crystal & space group & system & theory & result \\
\hline
monoclinic GeN$_{4}$Si$_{2}$ & Pm & at 5 GPa & B3LYP & calculated electronic band gap 5.72 eV \\
2H-Ag & - & hcp (A3) input geometry & DFT-PBE & density of states within about 0.2 eV of the Fermi energy 0.292 states/eV per atom; mean Fermi velocity ⟨v$_{F}$⟩ 13.14 10⁵ m/s; total energy with respect to the R$\bar{3}$m structure 1.39 meV per atom \\